optB88-vdW predicts that the B20 PdAl (110) surface (film thickness 10.3 Å) has a calculated electronic band gap of 0.00 eV.

rev-vdW-DF2 gives the ordered Hg0.4Zn0.6Se0.8Te0.2 (010) surface (R3m, no. 160) (film thickness 6.3 Å) a calculated electronic band gap of 1.10 eV.

DFT-PBEsol predicts that the AgCu2 (11-20) surface (P3112, no. 151) (film thickness 8.4 Å) has a work function of 4.52 eV.

HSEsol predicts that the (010) surface of CdGePAs (Cc) (12.4 Å film) has a calculated electronic band gap of 1.37 eV.

r2SCAN+D3(BJ) gives CaHfBr6 (Pmma, no. 51) a CBM effective mass of 0.90 mₑ.

r2SCAN+rVV10 gives an As-on-Al substitution (site 3 of 3) in WAl5 (P6322, no. 182) (x_As = 10%) a DOS within ~0.4 eV of EF of 0.284 states/eV per atom.

MS0 gives Fr2Pd3Te4 (Fmmm, no. 69) a CBM effective mass of 0.64 mₑ.

DFT-PBEsol gives ScMn2Al5 (I4/mmm) a net magnetization of 0.53 μB/atom.

TM predicts that an Ir-on-Al substitution in double perovskite strontium aluminum tantalate (Fm-3m, no. 225) (1-in-4 replacement) has a calculated max. energy gap near EF of 2.629 eV and a calculated E_LUMO − E_HOMO of 2.629 eV.

BLYP predicts that the AuBiAs (001) surface (P213, no. 198) (film thickness 9.8 Å) (remark: doubtful: it includes the strain energy of another functional's geometry) has a surface energy σ of 0.12 J m-2.

DFT-r2SCAN predicts that La8AsP3Te4 (R-3m, no. 166) has a unit-cell edge length a of 8.791 Å and a c of 22.35 Å.

MACE-MPA-0 (machine-learned potential) gives OsOBrCl (C2/c, no. 15) (remark: doubtful: it includes the strain energy of another functional's geometry) a ΔEf of -0.69 eV/atom.

DFT-HSE06 predicts that neutral O in an interstitial position in Pd2AuSn (P4/mmm, no. 123) (32-atom supercell, elemental reference states) (remark: doubtful: it includes the strain energy of another functional's geometry) has a ΔEf of 0.31 eV.

BEEF-vdW gives MgAuAg3 (C2/c, no. 15) a DOS within ~0.4 eV of EF of 0.272 states/eV per atom.

DFT-PBEsol predicts that a Te-on-Zn substitution in LN-type zinc metastannate (1-in-8 replacement) has a substitutional energy of 4.47 eV.

r2SCAN+D4 gives La6P5S (C2/m, no. 12) a DOS within ~0.4 eV of EF of 0.200 states/eV per atom.